Calculations on Sr3BN3 (P4/mmm) with HSE06 yield a theoretical smallest direct gap of 1.371 eV.
With PBEsol, we obtain for TaMo3Ni2 (Fmm2) a volume of 14.1 Å³ per atom.